DFT results

When Ba3In2Ga4 (P3m1) is calculated with r2SCAN, the magnetisation is 0.002 T and the spin polarisation at Fermi level is 0.0 %. We ran r2SCAN on tetragonal AgH4F5 (I41/a) and found that its electron mass (in the ab plane) is 0.65 m_e and its electron mass (along c) is 0.62 m_e. We ran r2SCAN on Eu2OsH6 (Fm-3m) and found that its shear modulus is 32.5 GPa, its Young's modulus is 82.1 GPa, its Poisson ratio is 0.26, its density is 7.87 g/cm³, its hydrostatic bulk modulus is 58.1 GPa and its universal anisotropy index is 0.13. When monoclinic GeNb2O6 (Cc) is calculated with HSE06, the theoretical band gap is 2.69 eV. We ran r2SCAN on Ni4ZnGa3 (P4/mmm) and found that its states at the Fermi level per eV per atom of its element (Ni 3d) is 0.59, its states at the Fermi level per eV per atom of its element (Zn 3d) is 0.013, its states at the Fermi level per eV per atom of its element (Ga 4s) is 0.052 and its states at the Fermi level per eV per atom of its element (Ga 4p) is 0.29. When CsRb2PbBr5 (Immm) is calculated with r2SCAN+rVV10, the mean Bader charge (Cs) is 0.89 e, the mean Bader charge (Rb) is 0.85 e, the mean Bader charge (Pb) is 1.16 e and the mean Bader charge (Br) is -0.75 e. When cubic ZnO (F-43m) is calculated with r2SCAN, the electrons per atom (filled shells, Zn 3d) is 9.9, the band centre from the valence band top (filled shells, Zn 3d) is -4.65 eV, the electrons per atom (filled shells, O 2p) is 5.4 and the band centre from the valence band top (filled shells, O 2p) is -3.14 eV. When orthorhombic Sr2NiGe3 (Pmm2) is calculated with r2SCAN (remark: metallic, and in good metals electrons carry most of the heat), the bulk over shear modulus is 1.56, the longitudinal sound speed is 4.55 km/s, the transverse sound speed is 2.68 km/s, the mean sound speed is 2.97 km/s, the Debye temperature is 308 K and the minimum lattice thermal conductivity is 0.67 W/(m K). When hexagonal Ho7Rh3 (P63mc) is calculated with r2SCAN, the mean Bader basin volume (Ho) is 21.9 Å³ and the mean Bader basin volume (Rh) is 32.0 Å³. We ran r2SCAN on Aurivillius-phase SrBi4Ti4O15 (Cmc21) and found that its electron mass (along c) is 1.1 m_e and its electron mass (along b) is 1.4 m_e. When Y3Mg3PtAu2 (P-62m) is calculated with r2SCAN, the formation energy is -0.82 eV per atom. We ran r2SCAN on tetragonal CaLa2Cu3 (P4/mmm) and found that its bulk modulus is 48 GPa. We ran r2SCAN+rVV10 on orthorhombic InI2F (Immm) and found that its electron mass within layers is 0.53 m_e, its electron density of states mass is 0.74 m_e, its effective density of conduction states at 300 K is 1.6e+19 per cm³, its distance to the next conduction band is 4.76 eV, its hole mass is 1.4 m_e and its hole mass within layers is 1.1 m_e. When monoclinic ScZr2 (C2/c) is calculated with r2SCAN, the interband ε2 (3 eV) is 14 and the interband ε2 (5 eV) is 7.5. We ran r2SCAN on monoclinic TiPd6Au2 (C2/m) and found that its mean Bader charge (Ti) is 1.64 e, its mean Bader charge (Pd) is -0.14 e and its mean Bader charge (Au) is -0.40 e. When triclinic C12H11ClN4O4 (P-1) is calculated with r2SCAN+rVV10, the distance to the next valence band is 0.29 eV. We ran r2SCAN on tetragonal Ca2MgSnN (P4/mmm) and found that its bulk modulus is 63 GPa. We ran r2SCAN on tetragonal Y2Fe2B2CN (P4mm) and found that its magnetic moment is 0.00 μB per atom. When monoclinic CsCuIrBr6 (C2) is calculated with r2SCAN+rVV10, the hole mass (at 2° from a) is 3.3 m_e, the hole mass (along b) is 42 m_e and the hole mass (at 2° from the normal to the ab plane) is 49 m_e. We ran r2SCAN+rVV10 on orthorhombic CsAg2Br2Cl (Cmcm) and found that its distance to the next valence band is 0.00 eV. We ran r2SCAN on tetragonal Ta2RuPt (I4/mmm) and found that its mean Bader charge (Ta) is 1.16 e, its mean Bader charge (Ru) is -0.84 e and its mean Bader charge (Pt) is -1.48 e. We ran r2SCAN+rVV10 on monoclinic K6Br2Cl3F (C2/m) and found that its formation energy is -2.25 eV per atom. We ran r2SCAN+rVV10 on monoclinic CuCrP2S6 (P21/c) and found that its energy above hull is 0.0 meV/atom, its cohesive energy is 3.85 eV/atom and its density is 3.12 g/cm³. When Ca3MgSi2O8 (P21/c) is calculated with r2SCAN, the field gradient Vzz (Mg) is 0.83 ×10²¹ V/m², the field gradient's asymmetry (Mg) is 0.61, the quadrupole coupling size (Mg) is 3.97 MHz and the highest NQR line (Mg) is 1.12 MHz. When Ba3Ir (P63/mcm) is calculated with r2SCAN+rVV10, the bulk modulus is 9 GPa. We ran r2SCAN on Ca2MgP2 (Cmc21) and found that its bulk over shear modulus is 1.51, its longitudinal sound speed is 6.53 km/s, its transverse sound speed is 3.87 km/s, its mean sound speed is 4.29 km/s, its Debye temperature is 445 K and its minimum lattice thermal conductivity is 0.97 W/(m K). When orthorhombic CdAl4S7 (Pmn21) is calculated with r2SCAN+rVV10, the formation energy is -1.11 eV per atom. When LaMn2Ir3 (P6/mmm) is calculated with r2SCAN, the permittivity at 633 nm (ε1) is -6.8 and the permittivity at 633 nm (ε2) is 28. When monoclinic Sr2AuSn (P21/m) is calculated with r2SCAN, the field gradient Vzz (Sn) is -10.2 ×10²¹ V/m² and the field gradient's asymmetry (Sn) is 0.64. We ran r2SCAN on hexagonal TmAgSn (P-62m) and found that its reflectance (450 nm) is 51 %, its reflectance (550 nm) is 50 %, its reflectance (633 nm) is 48 % and its reflectance (650 nm) is 48 %. We ran r2SCAN on tetragonal Zr5GaSn2 (I4/mcm) and found that its shear modulus is 57.1 GPa, its Young's modulus is 147 GPa, its Poisson ratio is 0.28, its density is 7.33 g/cm³, its hydrostatic bulk modulus is 112 GPa and its universal anisotropy index is 0.36. When tetragonal Sr2RuAgN (P4/mmm) is calculated with r2SCAN, the mean Bader basin volume (Sr) is 19.0 Å³, the mean Bader basin volume (Ru) is 26.9 Å³, the mean Bader basin volume (Ag) is 33.2 Å³ and the mean Bader basin volume (N) is 13.4 Å³.